crystal  space group  theory  result
TiTe3  Cmcm  MVS  density of states within about 0.2 eV of the Fermi energy 0.279 states/eV per atom
SnGaAgO4  I-4  vdW-DF3-opt1  me* 0.26 m0